Calculated properties

When the Al(111)–SnO2(101) interface is calculated with r²SCAN+rVV10 with HSE06 band edges, the Φ_Bn is -0.37 eV.
When a ReSi/O-terminated diamond(110) Schottky junction is calculated with DFT (r2SCAN), the areal energy density of the interface is -1.27 J/m².
When YSF(0001) [P63/mmc] with an YSi2(11-20) [P6/mmm] overlayer is calculated with r²SCAN+rVV10 with HSE06 band edges (remark: this method failed a lab check: a barrier's change between two metals on one substrate), the Φ_Bn is 0.55 eV and the Φ_Bp is 2.98 eV.
When a film of MoP(10-10) [P-6m2] on RuSi(100) [P213] is calculated with r²SCAN+rVV10 (remark: this method failed a lab check: work of separation), the ideal work of separation (W_sep) is 3.54 J/m².
We ran DFT (r2SCAN) on a Ga/Ga2AsP(001) Schottky junction and found that its areal energy density of the interface is 0.70 J/m².
We ran r²SCAN+rVV10 on a film of Rh(111) [Fm-3m] on CaGa4O7(100) [C2/c] (remark: this method failed a lab check: work of separation) and found that its ideal work of separation (W_sep) is 2.00 J/m².
We ran r²SCAN+rVV10 on Fm-3m ZrO2(110), distorted by relaxation, on Fm-3m Au(110) (remark: an idealized interface; this method failed its lab check) and found that its clamped-ion interfacial 1/C is 1.8 m²/F and its interface contribution to EOT (frozen ions) is 0.6 angstrom.
We ran r²SCAN+rVV10 on a film of NbFeSb(110) [F-43m] on Ca2Si(011) [Pnma] and found that its ideal work of separation (W_sep) is 1.98 J/m², its shortest interatomic distance across the interface is 2.52 angstrom and its interface dipole is 1.75 eV.
When the interface of InAs0.0625P0.9375 with Cd0.875Mg0.125S0.8125Te0.1875 on MgSe(110) is calculated with HSE06 with spin–orbit coupling (remark: this method failed a lab check: barrier for electrons), the conduction-band edge of Cd0.875Mg0.125S0.8125Te0.1875 above that of InAs0.0625P0.9375 is -0.016 eV.
We ran r²SCAN+rVV10 on a film of Ir(111) [Fm-3m] on PbO(100) [Pbcm] and found that its shortest interatomic distance across the interface is 2.73 angstrom and its interface dipole is 2.22 eV.
When Yb3Si5 on O-terminated diamond(110) is calculated with r²SCAN with HSE06 band edges (remark: this method failed its lab check), the Φ_Bn is 2.49 eV and the Φ_Bp is 2.81 eV.
We ran r²SCAN+rVV10 with HSE06 band edges on CoAsS(010) [Pca21] with an Au(100) [Fm-3m] overlayer (remark: this method failed a lab check: a barrier's change between two metals on one substrate) and found that its Φ_Bn is 0.80 eV and its Φ_Bp is 0.99 eV.